With HSE06 hybrid DFT, we obtain for a Ni atom occupying a Cu lattice site (Ni_Cu) (site 1 of 2) in tetragonal In2Cu2PdPtZr2 in P-4m2, #115 (1 in 8) a mean density of states in a window of roughly ±0.4 eV centred on EF of 0.339 states/eV per atom. Calculations on a Cd atom occupying a Ga lattice site (Cd_Ga) in hexagonal GaBaBO3F2 in P63/m, #176 (1 in 6) with vdW-DF-C09 yield a total spin magnetic moment of the cell of 1 Bohr magnetons and a largest on-site spin moment of 0.171 Bohr magnetons. Calculations on a (110)-oriented tetragonal FeSc2Mg surface in P4/mmm, #123 (11.0 Å film) with r2SCAN meta-GGA yield an average nearest-neighbor distance ⟨dNN⟩ of 2.725 angstrom, a height difference between the highest and lowest nuclei in the film of 8.960 angstrom and a shortest interatomic distance of 2.484 angstrom. Calculations on a (0001)-oriented film of Al (about 14 Å thick, with Ti for the outermost Al) with DFT-LDA yield a mean density of states in a window of roughly ±0.2 eV centred on EF of 1.122 states/eV per atom, a spin polarization ratio near the Fermi energy of 4.25 % and a largest on-site spin moment of 0.364 Bohr magnetons. Calculations on Ta3NbTi2C6 in P3m1 with r2SCAN meta-GGA yield a lattice constant a of 3.131 angstrom and a lattice constant c of 15.31 angstrom. With vdW-DF2, we obtain for a 2D sheet of monoclinic GeBiGaTe4 in C2/m, #12 (1 layer) an E_vac − EF of 5.46 eV. With r2SCAN meta-GGA, we obtain for hexagonal AgNi2Co3 in P-6m2, #187 a mean density of states in a window of roughly ±0.2 eV centred on EF of 0.800 states/eV per atom, a spin polarization ratio near the Fermi energy of -65.75 %, an arithmetic mean of the Voigt and Reuss shear moduli of 66.50 GPa, a Hill-averaged Young's modulus of 178.0 GPa, a C11 of 315.2 GPa and a C12 of 159.7 GPa. With WC, we obtain for a (100)-oriented orthorhombic AgCs3F4 surface in Immm, #71 (10.1 Å film) (remark: doubtful: it includes the strain energy of another functional's geometry) a surface energy of 0.26 J/m^2. With DFT (PBEsol), we obtain for a neutral Sc monovacancy (V_Sc) in tetragonal Pt2MnSc in P4/mmm, #123 (32-atom cell) a mean density of states in a window of roughly ±0.4 eV centred on EF of 0.467 states/eV per atom, a spin polarization ratio near the Fermi energy of -60.88 %, a total spin magnetic moment of the cell of 33.23 Bohr magnetons and a largest on-site spin moment of 3.820 Bohr magnetons. With DFT (PBEsol), we obtain for Co substituting for Mo in Mo3Al2C in P4132 (1 in 12) a mean density of states in a window of roughly ±0.4 eV centred on EF of 0.637 states/eV per atom. Calculations on tetragonal Pt2MoNb5 in P-4m2, #115 with SevenNet-0 (machine-learned potential) yield an isotropic aggregate VS of 1.987 km/s and an elastic Debye temperature θD of 258.8 K. With HSE12, we obtain for a (100)-oriented film of SnAgNi2 (about 9 Å thick ({0001} on the underlying hexagonal axes), with Bi for the outermost Sn) a mean density of states in a window of roughly ±0.2 eV centred on EF of 0.226 states/eV per atom. Calculations on a Pb atom occupying an Al lattice site (Pb_Al) in tetragonal Al4RhIr3 in I4/mmm, #139 (1 in 16) with AM05 (remark: doubtful: it includes the strain energy of another functional's geometry) yield an energy of substitution of 4.36 eV. With r2SCAN meta-GGA, we obtain for a Ge atom occupying a Ga lattice site (Ge_Ga) in trigonal GaIn2As2Sb in P-3m1, #164 (1 in 4) a mean density of states in a window of roughly ±0.4 eV centred on EF of 0.439 states/eV per atom. With DFT (PBEsol), we obtain for a (11-20)-oriented rhombohedral PtMg2Sr surface in R3m, #160 (11.5 Å film) a surface energy of 0.76 J/m^2. With PET-OMAD-S+D3(BJ) (machine-learned potential), we obtain for Ba2Bi2LiAgS2Se4 in Amm2 an arithmetic mean of the Voigt and Reuss shear moduli of 26.97 GPa, a Hill-averaged Young's modulus of 69.11 GPa, a Γ-point frequency of the computational cell's topmost phonon branch of 360.4 cm⁻¹, a mixing energy relative to BaBiLiSSe2 and BaBiAgSSe2 in the Cmcm structure of -0.953 meV/atom, a ν_VRH of 0.281 and a longitudinal wave velocity of the polycrystalline aggregate of 3.627 km/s. Calculations on a neutral native Ba interstitial (Ba_i) in tetragonal CoBaSi in P4/nmm, #129 (24-atom cell, from the pure elements) with r2SCAN meta-GGA (remark: doubtful) yield an E_form of 2.21 eV. Calculations on neutral Si on the Mg site (Si_Mg) in cubic Rh2MgSi in Fm-3m, #225 (32-atom cell) with DFT-LDA yield a mean density of states in a window of roughly ±0.4 eV centred on EF of 0.510 states/eV per atom. With MS-B86bl, we obtain for a Pb atom occupying an In lattice site (Pb_In) (next to 4 Ga and 8 In) in tetragonal BiGaIn6 in P4/mmm, #123 (1 in 24) a mean density of states in a window of roughly ±0.4 eV centred on EF of 0.472 states/eV per atom. With r2SCAN meta-GGA, we obtain for the (100) surface of Nb2Au in P4/nmm (8.4 Å film) an E_vac − EF of 3.71 eV. With r2SCAN meta-GGA, we obtain for monoclinic Ca2Sr2CdO5 in Cm, #8 an average distance between Sr and its 6 nearest neighbours of 2.519 angstrom and an average distance between Ca and its 6 nearest neighbours of 2.430 angstrom. Calculations on a (100)-oriented orthorhombic Hf3CSb surface in Cmcm, #63 (7.0 Å film) with MS0 yield a mean density of states in a window of roughly ±0.2 eV centred on EF of 0.668 states/eV per atom. Calculations on orthorhombic Zn3MgCsP3 in Pmm2, #25 with r2SCAN meta-GGA yield a lattice constant a of 4.077 angstrom, a b of 4.177 angstrom, a lattice constant c of 10.45 angstrom, a volumetric mass density of 4.163 g cm⁻³, an average nearest-neighbor distance ⟨dNN⟩ of 2.598 angstrom and an average distance between P and its 4 nearest neighbours of 2.473 angstrom. Calculations on a (11-20)-oriented hexagonal Al2GaLa2Ge surface in P-6m2, #187 (8.6 Å film) with TM yield an E_vac − EF of 3.81 eV. With HSE06 hybrid DFT, we obtain for orthorhombic WLa2N4 in Fddd, #70 a volume per atom of 16.9 A^3/atom. Calculations on Ag substituting for Au in Ti4AuC2As in P-6m2 (1 in 4) with rMS-RPBEl (remark: doubtful: it includes the strain energy of another functional's geometry) yield an energy of substitution of 0.79 eV. With DFT (PBEsol), we obtain for a (110)-oriented triclinic Hg3Cs2Ge2S8 surface in P-1, #2 (8.0 Å film) a calculated minimum direct band gap of 1.961 eV. Calculations on neutral Ni on the Cu site (Ni_Cu) (next to 8 Cu and 2 Ni) in triclinic Cu11NiLa in P-1, #2 (26-atom cell) with DFT (PBEsol) yield a mean density of states in a window of roughly ±0.4 eV centred on EF of 0.431 states/eV per atom. With r2SCAN meta-GGA, we obtain for orthorhombic V3TiS8 in Immm, #71 a volumetric mass density of 3.526 g cm⁻³, an average nearest-neighbor distance ⟨dNN⟩ of 2.291 angstrom, a lattice constant a of 6.527 angstrom, a b of 8.114 angstrom, a lattice constant c of 8.130 angstrom and an average distance between Ti and its 6 nearest neighbours of 2.399 angstrom. Calculations on an In atom occupying a Zn lattice site (In_Zn) (next to 4 Te) in tetragonal ZnHgSeTe in P-4m2, #115 (1 in 8) with MACE-MPA-0 (machine-learned potential) yield an energy of substitution of 0.59 eV. Calculations on Y4IrSi7 in Cmmm (close pair) with DFT (PBEsol) yield a mean density of states in a window of roughly ±0.4 eV centred on EF of 0.426 states/eV per atom. With PET-OMAD-S (machine-learned potential), we obtain for Ga substituting for Ge (next to 2 Ni and 1 Pt) in Zr2PtNiGe4 in Pm (1 in 16) an energy of substitution of 0.00 eV.